| Formula | Symmetry | Case | Method | Remark | Surface energy σ [J/m^2] |
|---|---|---|---|---|---|
| Ga2AlAs3 | P3m1 | (11-20) surface, 6.0 Å film | r²SCAN+D3(BJ) | doubtful: it includes the strain energy of another functional's geometry | 0.95 |
| β-Ge3N4 | P63/m | (0001) surface, 4.6 Å film | DFT (PBEsol) | - | 2.24 |
| Nb3V2N5 | Amm2 | (010) surface, 21.4 Å film | PET-OMAD-S (machine-learned potential) | - | 3.01 |
| PtCu4 | Immm | (001) surface, 19.7 Å film | DFT (PBE) | - | 1.63 |
| Heusler MnCo2Si | Fm-3m | (110) surface, 5.9 Å film | r²SCAN+rVV10 | doubtful: it includes the strain energy of another functional's geometry | 2.82 |
| orthorhombic strontium hafnate (SrHfO3) | Pnma, #62 | (001) face, thickness t = 8.6 Å | SevenNet-l3i5 (machine-learned potential) | - | 1.22 |
| orthorhombic Fe2BaS3 | Cmcm, #63 | (110) face, thickness t = 13.6 Å | PET-OMat-S (machine-learned potential) | - | 0.19 |
| orthorhombic magnesium metasilicate (MgSiO3) | Pnma, #62 | (001) face, thickness t = 9.7 Å | CHGNet 0.3.0 (machine-learned potential) | - | 0.96 |